Calculated properties

Calculations on hydrogen in an interstitial position adjacent to an aluminum monovacancy in aluminum nitride (AlN) (charge -1, spin 1/2, about Cs symmetry, nucleus: Al with 4 N at 1.87 to 1.93 Å, 1.87 Å from the atom with the most spin, mean of 2 alike) with DD-PBE0 on HSE06 geometries (remark: the isotropic part lacks core polarization) yield an isotropic hyperfine parameter a for ²⁷Al of -27.3 MHz and a b(²⁷Al) = (A_∥ − A_iso)/2 of 0.90 MHz.
With r2SCAN ΔSCF on r2SCAN+rVV10 geometries, we obtain for a Si atom (in C6H14NSi; bonded to N, and to 3 Ir of the surface) of reacted SiH3(NiPr2) (split into C6H14NSi (on Ir) and 3 × H (on Ir)) on bare Ir(111) (coverage 0.98 per nm²) (remark: not checked against measurements; other products may be lower) a ΔE_B(Si 2p3/2) relative to Si bound to 3 H and N in gaseous SiH3(NiPr2), after adding the work function Φ of the adsorbate-free surface of -1.13 eV, an initial-state part of the Si 2p3/2 shift (relative to Si bonded to 3 H and N in gaseous SiH3(NiPr2), after adding the adsorbate-free surface's work function) of 2.09 eV and a final-state (screening) part of the Si 2p3/2 shift (relative to Si bonded to 3 H and N in gaseous SiH3(NiPr2), after adding the adsorbate-free surface's work function) of -3.22 eV.
With r2SCAN + T-matrix and Boltzmann transport, we obtain for Y on Sn's site in rutile SnO2 (P42/mnm) (charge -1, no free-carrier scattering, 1e20 defects/cm³, 300 K, relaxation-time approximation) (remark: this method missed its lab check on dopants that give free carriers; the defect's scattering is probably a little low) a cut-off frequency below which phonon modes account for 50% of the lattice heat conduction of 2.9 THz and a phonon mean free path ℓ at which the normalised accumulated κ is 50% of 74 nm.
Calculations on an O atom (bonded to 2 In, 1 Ga and 1 Zn; 2.92 Å from the defect) at an O vacancy holding two H (charge 0; as two H on metals; the missing O was bonded to 2 Ga and 1 Zn; nearest metals Ga at 1.9 Å, Zn at 2.1 Å, Ga at 2.2 Å, In at 3.4 Å and Ga at 3.7 Å) in low-density amorphous structure of InGaZnO4 at 5.24 grams per cubic centimetre with DFT-r2SCAN (remark: not checked against measurements; a learned potential made the glass; with the core hole its sign may differ) yield an initial-state chemical shift of the O 1s binding energy from its mean in the defect-free film of 0.53 eV and an initial-state chemical shift of the O 1s XPS binding energy from the same atom's defect-free value of -0.06 eV.
Calculations on fluorine in an interstitial position adjacent to gold at a substitutional site in Si (charge +1, spin 1/2, about Cs symmetry, nucleus: Si with 3 Si at 2.34 Å and 1 Au at 2.46 Å, with the most spin) with r2SCAN on HSE06 geometries (remark: the isotropic part lacks core polarization) yield a ²⁹Si Fermi contact term of -103 MHz and an axial component b of the ²⁹Si hyperfine tensor (A∥ = a + 2b) of -35.5 MHz.
Calculations on the reaction Al* + 3 F* + 2 PMe3(g) → Al vacancy + AlF3(PMe3)2(g) at a top Al atom (originally bonded to 3 O and 3 F) on fluorine-passivated α-Al2O3(0001) with 15.3 fluorine atoms per nm² (1.37 nm² slab cell) with RPBE//r2SCAN+rVV10 (remark: not checked against measurements) yield a ΔE_overall per atom removed of 0.84 eV.
With r2SCAN+rVV10//rev-vdW-DF2, we obtain for H2 adsorbed on N/Ti-terminated TiN(100) (remark: the same calculation in rev-vdW-DF2 missed its lab check) a chemisorption or physisorption energy (negative if bound) of -0.17 eV.
With r2SCAN+rVV10, we obtain for a freestanding polar orthorhombic (Pmn2_1) HfO2 (100) slab with 8 cation layers (indices based on a 3.4 × 5.1 × 3.8 Å unit cell, bare surfaces) (remark: not checked against measurements) a surface formation energy (mean of both faces) of 2.20 J m-2, an E_rel (reference: bulk monoclinic P21/c) of 776.7 meV per cation, a parent-crystal ΔE vs. bulk monoclinic (P21/c) of 109.9 meV per cation and an absolute vacuum-level difference between the two surfaces of 0.01 eV.
Calculations on a surface Ru atom (bonded to 9 Ru, and to 2 C and Ru of the adsorbate; level with the adsorbate-free surface's top heavy atom) beside the adsorbed product of the step Ru(dmbd)(CO)3 → Ru(dmbd)(CO)2* + CO* (dmbd = 2,3-dimethylbutadiene) on uncovered (0001) face of ruthenium (surface concentration Γ = 0.99 nm⁻²) with r2SCAN on r2SCAN+rVV10 geometries (remark: the product may have lower forms) yield a ground-state Bader charge of Ru of 0.11 e and a Bader atomic charge q(Ru) in the core-hole final state, hole charge counted of -0.20 e.
With ωB97M-V/SMD//B3LYP-D4, we obtain for the aqueous cleavage of the Si-O bond of Si(OH)3-OSO2OH (a cluster model of SiO2 in sulfuric acid) by water (helped by H3PO4) (plus 3 explicit H2O, etchant conc. 1 M, proceeding associatively) (remark: this method missed its lab check) a ΔE‡_elec(gas) contribution to ΔG‡ (25 °C) of 38.6 kJ mol⁻¹, a continuum solvation contribution to the Gibbs energy of activation at 25 °C of -5.7 kJ mol⁻¹, a vibrational zero-point term in the activation Gibbs energy at T = 25 °C of 3.5 kJ mol⁻¹, a finite-temperature enthalpy correction to the Gibbs free energy barrier (without ZPVE) at 25 °C of -3.1 kJ mol⁻¹ and an entropic barrier −TΔS‡ at 25 °C of 5.8 kJ mol⁻¹.
With DFT-r2SCAN, we obtain for a Ga atom (bonded to 4 O; 3.60 Å from the defect) at an O vacancy (charge +2; the missing O was bonded to 1 In, 1 Ga and 1 Zn; nearest metals Zn at 2.1 Å, Ga at 2.7 Å, In at 2.9 Å, Zn at 3.4 Å and Ga at 3.5 Å) in amorphous mixed oxide of indium, gallium and zinc in the atomic proportions 1:2:1 (remark: not checked against measurements; a learned potential made the glass; includes a lasting rearrangement of the glass; without the cell's charged background, about 0.2 eV higher per unit of positive charge; with the core hole its sign may differ) an initial-state chemical shift of the Ga 1s binding energy from its mean in the defect-free film of 0.12 eV and an initial-state chemical shift of the Ga 1s XPS binding energy from the same atom's defect-free value of 0.07 eV.
Calculations on baddeleyite-type (P21/c) ZrO2 with Si substituting 3.12% of the cations and uncompensated vacancies on 1.56% of the O sites (zero external stress, random alloy modelled by one Zr31SiO63 SQS) with r2SCAN+rVV10 (remark: not checked against measurements) yield a shortest pseudocubic lattice parameter of 5.128 Å, a second-longest pseudocubic lattice parameter of 5.190 Å and a largest pseudocubic lattice parameter of 5.320 Å.
With HSE06-D3(BJ)//r2SCAN+rVV10, we obtain for the reaction Si2H6(g) → Si2H5* + H* (dissociative adsorption) at the two atoms of one dimer (bare Si and bare Si) on adsorbate-free Si0.75Ge0.25(001)-(2×1) with its in-plane lattice constrained to that of Si (−1.0%) (in-plane supercell area 2.36 nm²) (remark: r2SCAN+rVV10 missed its lab check on barriers; one random arrangement of the alloy) an activation energy with respect to the adsorbed reactant of 0.24 eV, an apparent barrier referenced to separated reactants of -0.57 eV, a reverse reaction barrier of 2.06 eV and an energetic span δE, max(E_j − E_i) with state j after state i of 0.24 eV.
Calculations on the aqueous conversion of [In(C3H11N2)(OH)(H2O)4]³⁺ (octahedral, singlet, ligand bound by 1 amine N, protonated at amine N) to [In(C3H10N2)(H2O)4]³⁺ (octahedral, singlet, ligand bound by 2 amine N) (balanced by liquid water; ligand, in any protonation state: 1,3-diaminopropane) with r2SCAN-D4/SMD//B3LYP-D4 with no outer waters (remark: not checked against measurements) yield a standard ΔG at 25 °C of -5.8 kJ mol⁻¹.
Calculations on the gas-phase dissociation Ni(OH)⁺ → Ni⁺ + OH with ωB97M-V//ωB97X-D3(BJ) (remark: not checked against measurements; the double hybrid and the other functionals disagree) yield a 0 K dissociation energy of 2.59 eV.
Calculations on the reaction N-H* + SiMe2Cl2 → N-SiMe2Cl* + HCl (SiMe2Cl2 = dichlorodimethylsilane) on NH2/NH-terminated amorphous Si3N4 (4.3 NH2/nm², 4.3 NH/nm²) (in-plane cell area 1.16 nm²) with optB88-vdW//r2SCAN+rVV10 (remark: not checked against measurements; its edge-sharing tetrahedra may be unusually reactive; one patch of a glass that a learned potential made; other bonds change too; the slab has a lower form) yield a ΔE, separated reactants → separated products of -0.33 eV.
Calculations on the gas-phase reaction W(SiMe3)F5 → WF5 + SiMe3 with ωB97M-V//PBE0-D3(BJ) (remark: not checked against measurements) yield a bond dissociation enthalpy (BDE) at 298 K of 189.6 kJ mol⁻¹, a Gibbs free energy of reaction at 298 K and 1 bar of 132 kJ mol⁻¹, a Gibbs free energy of reaction at 500 K and 1 bar of 91 kJ mol⁻¹ and a Gibbs free energy of reaction at 700 K and 1 bar of 52 kJ mol⁻¹.
With binary-encounter-Bethe (BEB) theory on Hartree-Fock orbitals with an ωB97M-V threshold, we obtain for gaseous GeH2(tBu) (name: (tert-butyl)dihydridogermanium) (remark: not checked against measurements) a 8 eV total electron ionisation (EI) cross-section of 0.0433 Å², a 10 eV total electron ionisation (EI) cross-section of 0.413 Å², a 12 eV total electron ionisation (EI) cross-section of 0.921 Å², a 15 eV total electron ionisation (EI) cross-section of 2.36 Å², a 20 eV total electron ionisation (EI) cross-section of 5.74 Å² and a 30 eV total electron ionisation (EI) cross-section of 10.6 Å².
With harmonic transition-state theory on optB88-vdW//rev-vdW-DF2, we obtain for MoO2Cl* → MoO2* + Cl* on Mo(110) (remark: the same calculation in rev-vdW-DF2 missed its lab check on barriers; the saddle is mainly another motion than the bond's breaking) a log₁₀ of the forward rate constant k_f (s⁻¹) at 200 °C of 10.2, a log₁₀ of the forward rate constant k_f (s⁻¹) at 300 °C of 10.6, a log₁₀ of the forward rate constant k_f (s⁻¹) at 400 °C of 10.9 and a 300 °C reverse rate constant per site at unit coverages, log10(k/s⁻¹) of 7.1.
Calculations on the gas-phase reaction IrHF4 → IrF3 + HF with PBE0-D3(BJ) (remark: not checked against measurements; spin-orbit coupling is treated only roughly; a ground state's spin is unsure) yield a one-step activation enthalpy at 298 K of 65.1 kJ mol⁻¹ and an entropy of activation at 298 K and 1 bar (one step) of 6 J/(mol K).
With dielectric-dependent range-separated hybrid r2SCAN, we obtain for Bi atom adsorbed on the surface of a freestanding 1T-HfSe2 monolayer (remark: such values missed their lab check) an ε(+2/+1) − E_v of 0.50 eV, an E_c − ε(+2/+1) of 1.56 eV, a (+2/+1) charge transition level relative to the vacuum level of -6.00 eV, an ε(+1/0) − E_v of 1.36 eV, a donor ionization energy (+1/0) of 0.70 eV and a (+1/0) charge transition level relative to the vacuum level of -5.14 eV.
Calculations on wurtzite AlN with Ca on 16.7% of the cation sites and Si on 16.7% of the cation sites ((0001) film at 0% biaxial strain, one quasi-random Al32Ca8Si8N48 cell) with r2SCAN+rVV10 yield an effective coordination number (ECN) of Al of 3.8, a mean bond length around Al of 1.893 Å, an effective coordination number (ECN) of Ca of 4.0, a mean bond length around Ca of 2.254 Å, an effective coordination number (ECN) of Si of 3.8 and a mean bond length around Si of 1.772 Å.
With transition-state theory on rev-vdW-DF2//r2SCAN+rVV10, we obtain for the reaction C4H9S* → C4H8 + S* + H* at a full inhibitor layer of butanethiol (bound by BuSH + OH* → C4H9S* + H2O; 2.7 per nm²) on OH-terminated amorphous TiO2 (4.1 OH nm⁻²) (in-plane cell area 1.46 nm²) (remark: r2SCAN+rVV10 missed its lab check on layers' densities and losses; one patch of a glass that a learned potential made; with estimated vibrations) a log10 of the forward rate coefficient in s⁻¹ at 250 °C of -5.4.
Calculations on the reaction SiH3* + H* → SiH2* + H2(g) (elimination from an adsorbed fragment; the group's H leaves with the other site's H) at the two atoms of one dimer (Ge-SiH3 and Ge-H) on Si(001)-(2×1):H surface, apart from the reacting sites (in-plane supercell area 2.36 nm²) with rev-vdW-DF2//r2SCAN+rVV10 (remark: not checked against measurements) yield a reaction energy to the separated products at the best site found of 1.07 eV.